Simulation summary

Task: estimate the r²SCAN result for Lu2Ni2Al in Immm (remark: not checked against measurements).
Answer: Lu s-state weight in the summed PDOS at EF 3 %, Lu-p fraction of the projected DOS at the Fermi energy 2 %, Lu d-orbital share of the PDOS at EF 37 %, Ni s-state weight in the summed PDOS at EF 2 %, Ni-p fraction of the projected DOS at the Fermi energy 3 % and Ni d-orbital share of the PDOS at EF 31 %